First-principles data

| Formula | Case | Functional | Remark | Energy of defect formation with the Fermi level at the gap centre [eV] | Favored charge state for the Fermi level at the gap center [e] | E$_{f}$(q = +1, E$_{F}$ = E$_{VBM}$) [eV] | E$_{f}$(q = 0, E$_{F}$ = E$_{VBM}$) [eV] | E$_{f}$(q = -1, E$_{F}$ = E$_{VBM}$) [eV] |
|---|---|---|---|---|---|---|---|---|
| silicon | interstitial phosphorus, with the pure elements as reservoirs | HSE06 hybrid DFT | a lower state may be missing; not checked against measurements | 3.45 | 1 | 2.88 | 3.45 | 4.18 |